DFT results

Rb3TaSe2Po2(110) slab (Fmm2), 17.0 Å thick film | SCAN+rVV10 (remark: doubtful: it includes the strain energy of another functional's geometry) | E_surf: 0.23 J m⁻²
Ge2SeTe(010) slab (Cm), 4.0 Å thick film | HSE | E_surf: 0.19 J m⁻²
La2CoPtGe4(010) slab (Amm2), 10.7 Å thick film | SevenNet-0 (machine-learned potential) | E_surf: 0.88 J m⁻²
VSn2(0001) slab (P6222), 7.3 Å thick film | GGA-PBEsol | E_surf: 1.07 J m⁻²
ε-Cu3Sn(001) slab (Pmmn), 4.8 Å thick film | PET-OMAD-S (machine-learned potential) | E_surf: 0.82 J m⁻²
Ti2Nb3N5(001) slab (C2/m), 9.7 Å thick film | PET-MAD-S 1.6 (machine-learned potential) | E_surf: 1.92 J m⁻²
Sr2Pt2Sn (C2/c), (100) surface, 9.8 Å film | r2SCAN+SOC (remark: doubtful: it includes the strain energy of another functional's geometry) | E_surf: 0.83 J m⁻²
LaPd4Ge2(001) slab (P42/mnm), 5.9 Å thick film | HSE (remark: doubtful: it includes the strain energy of another functional's geometry) | E_surf: 1.34 J m⁻²
In2Ga2BAs5(11-20) slab (R3m), 4.0 Å thick film | r2SCAN+D3(BJ) (remark: doubtful: it includes the strain energy of another functional's geometry) | E_surf: 0.47 J m⁻²
SrCaAg2As2 (P-3m1), (11-20) surface, 4.5 Å film | PET-OMAD-S (machine-learned potential) | E_surf: 0.77 J m⁻²
RbIO2F2 (Pca21), (100) surface, 12.7 Å film | HSE | E_surf: 0.19 J m⁻²
Zr2Ta3Ge4 (P21/c), (010) surface, 3.5 Å film | r²SCAN | E_surf: 2.19 J m⁻²
CaMg6Y2 (P6/mmm), (10-10) surface, 15.6 Å film | MACE-MPA-0 (machine-learned potential) | E_surf: 0.74 J m⁻²
Co2NiCu(11-20) slab (P3m1), 4.9 Å thick film | r²SCAN | E_surf: 2.36 J m⁻²
Sc4HfAl2(0001) slab (R-3m), 7.3 Å thick film | HSE (remark: doubtful: it includes the strain energy of another functional's geometry) | E_surf: 1.29 J m⁻²
TiAg2Cu3Al4(010) slab (Cm), 4.1 Å thick film | optPBE-vdW (remark: doubtful: it includes the strain energy of another functional's geometry) | E_surf: 1.04 J m⁻²
CoSn4(100) slab (P4/nbm), 9.3 Å thick film | GGA-PBEsol | E_surf: 1.00 J m⁻²
V5Cr4Ni (P4/mmm), (101) surface, 5.7 Å film | PET-OMat-S (machine-learned potential) | E_surf: 2.93 J m⁻²
KScS2 (R-3m), (11-20) surface, 9.5 Å film | HISS (remark: doubtful: it includes the strain energy of another functional's geometry) | E_surf: 0.69 J m⁻²
LaAu3Ge (Cm), (010) surface, 13.0 Å film | HSE (remark: doubtful: it includes the strain energy of another functional's geometry) | E_surf: 0.95 J m⁻²
Y4AlSe2(110) slab (Cmcm), 7.6 Å thick film | r²SCAN | E_surf: 1.08 J m⁻²
LaIr2Al2(100) slab (P4/nmm), 6.4 Å thick film | GGA-PBEsol | E_surf: 1.69 J m⁻²
KAg3Te2(110) slab (C2/m), 8.6 Å thick film | PET-MAD-S 1.6+D3(BJ) (machine-learned potential) | E_surf: 0.47 J m⁻²
MnAu6Ag2 (C2/m), (001) surface, 16.4 Å film | PET-OMat-S (machine-learned potential) | E_surf: 0.93 J m⁻²
CsCdTlCl6(11-20) slab (P312), 10.2 Å thick film | MACE-MPA-0 (machine-learned potential) | E_surf: 0.09 J m⁻²
half-Heusler MgPdSb(110) slab, 11.1 Å thick film | GGA-PBEsol | E_surf: 0.98 J m⁻²
V4Al3(100) slab (I4/mmm), 6.2 Å thick film | r²SCAN | E_surf: 2.45 J m⁻²
FeRh4(001) slab (I4/mmm), 9.2 Å thick film | BEEF-vdW (remark: not the ground state; doubtful: it includes the strain energy of another functional's geometry) | E_surf: 2.40 J m⁻²
Ti4Mo3(110) slab (C2/m), 8.0 Å thick film | PET-OMat-S (machine-learned potential) | E_surf: 2.08 J m⁻²
Ti3MoN2(100) slab (C2/m), 4.2 Å thick film | HSE (remark: doubtful: it includes the strain energy of another functional's geometry) | E_surf: 1.69 J m⁻²
InGaNAs(110) slab (Pmc21), 6.6 Å thick film | PET-OMAD-S (machine-learned potential) | E_surf: 0.65 J m⁻²
FeCo4(10-10) slab (P-3m1), 8.5 Å thick film | PET-OMat-S (machine-learned potential) | E_surf: 2.28 J m⁻²